DFT results

DFT (PBEsol) gives a neutral Au vacancy defect (VAu) (next to 4 Au and 8 Pd) in Pd4Au3Al [I4/mmm, tetragonal] (32-atom supercell) a density of states within about 0.4 eV of the Fermi level of 0.464 states/eV per atom.
HSE06 hybrid DFT gives the (11-20) surface of BaSrNCl [R3m] (7.9 Å film) an electron affinity of 1.12 eV.
HSE06 hybrid DFT predicts that a (11-20) slab of Ba2AgSi [R3m, rhombohedral] (4.6 Å thick film) (remark: doubtful: it includes the strain energy of another functional's geometry) has a surface energy of 0.50 J/m2.
GFN1-xTB (tight binding) gives a neutral Sn vacancy defect (VSn) (site 1 of 2) in GeSi3C3Sn [P3m1, trigonal] (48-atom supercell) a density of states within about 0.4 eV of the Fermi level of 0.218 states/eV per atom.
DFT-LDA predicts that YIn3N4 [Pm-3m, cubic] has a density of states within about 0.4 eV of the Fermi level of 0.232 states/eV per atom.
HSE06 hybrid DFT gives a (010) slab of YNiZn3 [P2_1/m, monoclinic] (8.0 Å thick film) a density of states within about 0.2 eV of the Fermi level of 0.411 states/eV per atom.
DFT (PBEsol) predicts that a (11-20) slab of NiAgCu2 [R3m, rhombohedral] (6.6 Å thick film) has a net moment of 0.09 μB/atom.
WC predicts that Pt replacing Pd (PtPd) (next to 4 Hf and 8 Pd) in HfMnPd6 [P4/mmm, tetragonal] (on 1 of 24 sublattice sites) has a density of states within about 0.4 eV of the Fermi level of 0.728 states/eV per atom, a spin polarisation near the Fermi level of 12.45 %, a net spin moment of the cell of 16.81 μB and a largest spin moment on one atom of 4.011 μB.
DFT (PBEsol) predicts that a (010) slab of PtNi3 [C2/m, monoclinic] (7.8 Å thick film) has a surface energy of 2.52 J/m2.
MACE-MPA-0 (machine-learned potential) gives Ru2RhCo3 [P3m1, trigonal] (remark: without LO-TO splitting) a top optical phonon of 261 cm-1.
rVV10 gives Ta substituting for Mo in W3MoSe4Te4 [P-6m2] (1 in 4) a substitution energy of -0.67 eV.
PET-OMat-S (machine-learned potential) predicts that a (010) slab of LaMoO4 [C2/c, monoclinic] (11.4 Å thick film) has a surface energy of 0.55 J/m2.
SCAN predicts that Si substituting for Ga (site 1 of 3) in a sheet of InGa3Se4 (16.7% Si) (remark: doubtful) has a work function of 3.95 eV.
SevenNet-l3i5 (machine-learned potential) predicts that a neutral Si vacancy defect (VSi) (site 11 of 11) in ordered Ge0.5Si5.5C [Cm, monoclinic] (supercell size: 28 atoms, reference: pure elements) has a defect formation energy of 2.05 eV.
MACE-MPA-0 (machine-learned potential) predicts that a neutral N interstitial defect (N_i) in La3Sc2Ge3 [P6_3/mcm, hexagonal] (supercell size: 32 atoms, reference: pure elements) has a defect formation energy of -2.98 eV.
PBEsol+DMFT predicts that HfTaVC2 [R3m, rhombohedral] has a largest lasting moment of a d shell in the paramagnet of 0.054 μB, a largest instantaneous moment of a d shell of 1.745 μB and a mass enhancement of the quasiparticles of 1.029.
HSEsol predicts that a (110) slab of La3AgO6 [P2/m, monoclinic] (12.7 Å thick film) has an electron affinity of 3.97 eV.
r2SCAN meta-GGA predicts that Cu replacing Zn (CuZn) in K2ZnBr4 [P2_1/m, monoclinic] (12.5% Cu doping) has a net spin moment of the cell of 1 μB and a largest spin moment on one atom of 0.517 μB.
TM gives LaMn12 [I4/mmm, tetragonal] (remark: doubtful) a density of states within about 0.4 eV of the Fermi level of 1.147 states/eV per atom, a spin polarisation near the Fermi level of -10.27 % and a largest spin moment on one atom of 1.793 μB.
HSE06 hybrid DFT predicts that the (110) surface of Fr2NbBr6 [Fm-3m] (7.6 Å film) has a computed band gap of 0.00 eV.
r2SCAN meta-GGA gives Ti3CoPd2 [P4/mmm, tetragonal] (remark: doubtful: it relaxed to a cell whose proportions differ from the given one's by over 8%) a density of states within about 0.4 eV of the Fermi level of 0.893 states/eV per atom, a spin polarisation near the Fermi level of 26.51 % and a largest spin moment on one atom of 1.461 μB.
DFT (PBEsol) gives Si replacing Se (SiSe) in wurtzite MgSe (on 1 of 36 sublattice sites) a substitution energy of 5.31 eV.
r2SCAN meta-GGA predicts that Pb replacing Zr (PbZr) in Zr3O [R-3c, rhombohedral] (on 1 of 24 sublattice sites) has a substitution energy of 1.21 eV.
r²SCAN+D3(BJ) gives Cd substituting for Ag in CaAgSeCl [R-3m] (1 in 8) a lattice constant a of 4.247 Å, a lattice constant c of 37.54 Å, a mean distance from the doped site to its 7 nearest neighbours of 2.866 Å and a change in volume per atom of 1.119 %.